crystal & case & functional & remark & result \\
\hline
isolated neutral Br–Tc atom pair & lowest electronic state found, relative to the separate atoms & scalar-relativistic ωB97M-V & not checked against measurements & interaction energy (1.3 Å apart) 46.79 eV; interaction energy (1.4 Å apart) 29.63 eV; interaction energy (1.5 Å apart) 18.39 eV; interaction energy (1.6 Å apart) 10.58 eV; interaction energy (1.8 Å apart) 1.921 eV; interaction energy (2 Å apart) -1.708 eV \\
isolated neutral Zr–Hg atom pair & lowest electronic state found, relative to the separate atoms & scalar-relativistic ωB97M-V & not checked against measurements & interaction energy (0.35 Å apart) 10758.9 eV; interaction energy (0.4 Å apart) 7409.3 eV; interaction energy (0.45 Å apart) 5185.0 eV; interaction energy (0.5 Å apart) 3690.0 eV; interaction energy (0.6 Å apart) 2014.7 eV; interaction energy (0.7 Å apart) 1179.3 eV \\
isolated neutral Kr–Au atom pair & lowest electronic state found, relative to the separate atoms & scalar-relativistic PBE0 & not checked against measurements & interaction energy (1.4 Å apart) 41.42 eV; interaction energy (1.5 Å apart) 27.13 eV; interaction energy (1.6 Å apart) 17.74 eV; interaction energy (1.8 Å apart) 7.526 eV; interaction energy (2 Å apart) 3.178 eV; interaction energy (2.2 Å apart) 1.359 eV \\
isolated neutral O–Ga atom pair & lowest electronic state found, relative to the separate atoms & scalar-relativistic ωB97M-V & not checked against measurements & interaction energy (0.125 Å apart) 11731.2 eV; interaction energy (0.15 Å apart) 8437.9 eV; interaction energy (0.2 Å apart) 4792.0 eV; interaction energy (0.25 Å apart) 3013.5 eV; interaction energy (0.3 Å apart) 2040.9 eV; interaction energy (0.35 Å apart) 1391.1 eV \\
an isolated pair of neutral S and Tc atoms & lowest electronic state found, relative to the separate atoms & scalar-relativistic ωB97M-V & not checked against measurements & interaction energy (0.6 Å apart) 728.4 eV; interaction energy (0.7 Å apart) 444.9 eV; interaction energy (0.8 Å apart) 277.9 eV; interaction energy (0.9 Å apart) 172.1 eV; interaction energy (1 Å apart) 105.2 eV; interaction energy (1.1 Å apart) 64.67 eV \\
an isolated pair of neutral In and Os atoms & lowest electronic state found, relative to the separate atoms & scalar-relativistic Hartree-Fock & not checked against measurements & interaction energy (0.9 Å apart) 456.2 eV; interaction energy (1 Å apart) 288.3 eV \\
isolated neutral Ne–Cu atom pair & lowest electronic state found, relative to the separate atoms & scalar-relativistic MP2 & not checked against measurements & interaction energy (1.8 Å apart) 1.200 eV; interaction energy (2 Å apart) 0.654 eV; interaction energy (2.2 Å apart) 0.376 eV; interaction energy (2.4 Å apart) 0.217 eV; interaction energy (2.6 Å apart) 0.123 eV \\
isolated neutral Zr–Lu atom pair & lowest electronic state found, relative to the separate atoms & scalar-relativistic LDA & not checked against measurements & interaction energy (2.4 Å apart) -2.689 eV \\
isolated neutral Mg–Os atom pair & lowest electronic state found, relative to the separate atoms & scalar-relativistic PBE0 & not checked against measurements & interaction energy (0.25 Å apart) 8629.1 eV; interaction energy (0.3 Å apart) 5490.9 eV; interaction energy (0.35 Å apart) 3674.4 eV; interaction energy (0.4 Å apart) 2559.7 eV; interaction energy (0.45 Å apart) 1830.2 eV; interaction energy (0.5 Å apart) 1326.8 eV \\
isolated neutral Al–Te atom pair & lowest electronic state found, relative to the separate atoms & scalar-relativistic LDA & not checked against measurements & interaction energy (1.8 Å apart) 0.703 eV; interaction energy (2 Å apart) -2.561 eV; interaction energy (2.2 Å apart) -3.783 eV \\
an isolated pair of neutral Ru atoms & lowest electronic state found, relative to the separate atoms & scalar-relativistic r2SCAN & not checked against measurements & interaction energy (1.3 Å apart) 36.26 eV; interaction energy (1.4 Å apart) 19.37 eV; interaction energy (1.5 Å apart) 9.301 eV; interaction energy (1.6 Å apart) 3.488 eV; interaction energy (1.8 Å apart) -1.249 eV; interaction energy (2 Å apart) -2.641 eV \\
isolated neutral He–Ca atom pair & lowest electronic state found, relative to the separate atoms & scalar-relativistic MP2 & not checked against measurements & interaction energy (3.25 Å apart) 0.100 eV; interaction energy (3.5 Å apart) 0.060 eV; interaction energy (3.75 Å apart) 0.034 eV \\
isolated neutral Cr–Cr atom pair & lowest electronic state found, relative to the separate atoms & scalar-relativistic Hartree-Fock & not checked against measurements & interaction energy (1.1 Å apart) 37.35 eV; interaction energy (1.2 Å apart) 24.76 eV; interaction energy (1.3 Å apart) 17.04 eV; interaction energy (1.4 Å apart) 12.14 eV; interaction energy (1.5 Å apart) 8.799 eV; interaction energy (1.6 Å apart) 6.442 eV \\
isolated neutral Ba–Ta atom pair & lowest electronic state found, relative to the separate atoms & scalar-relativistic CCSD(T) & not checked against measurements; lacks spin-orbit coupling, which matters here & interaction energy (1.2 Å apart) 136.9 eV; interaction energy (1.3 Å apart) 91.83 eV; interaction energy (1.4 Å apart) 61.11 eV; interaction energy (1.5 Å apart) 40.83 eV; interaction energy (1.6 Å apart) 26.96 eV; interaction energy (1.8 Å apart) 11.30 eV \\
an isolated pair of neutral Ar and Sr atoms & lowest electronic state found, relative to the separate atoms & scalar-relativistic ωB97M-V & not checked against measurements & interaction energy (2 Å apart) 4.911 eV; interaction energy (2.2 Å apart) 2.523 eV; interaction energy (2.4 Å apart) 1.340 eV; interaction energy (2.6 Å apart) 0.758 eV; interaction energy (2.8 Å apart) 0.462 eV; interaction energy (3 Å apart) 0.299 eV \\
isolated neutral Br–Pb atom pair & lowest electronic state found, relative to the separate atoms & scalar-relativistic r2SCAN & not checked against measurements & interaction energy (0.35 Å apart) 9822.3 eV; interaction energy (0.4 Å apart) 6790.6 eV; interaction energy (0.45 Å apart) 4789.6 eV; interaction energy (0.5 Å apart) 3413.6 eV; interaction energy (0.6 Å apart) 1844.8 eV; interaction energy (0.7 Å apart) 1078.5 eV \\